First-principles data

Formula & Functional & Remark & Energy change on segregation from the lowest-energy site in bulk Cu (negative if energetically favourable) [eV] \\
\hline
Al diffusion along the Σ5(310)[001] STGB in fcc Cu & DFT-r2SCAN & this method missed its lab check & -0.19 \\